Computed values

La3Se4Br (C2/m, #12) by PBEsol -> density 5.518 g/cm³, mean distance to the nearest neighbour 2.885 Å, lattice constant a 18.71 Å, lattice constant b 4.217 Å, lattice constant c 14.36 Å, β of the conventional cell 120.3 °
AlIn3P4 (P-43m) by PET-OMat-S (machine-learned potential) -> shear modulus (Hill average) 33.86 GPa, Young's modulus (Hill average) 86.52 GPa, elastic constant C11 94.49 GPa, elastic constant C12 50.02 GPa, elastic constant C44 44.89 GPa, Poisson's ratio (Hill average) 0.278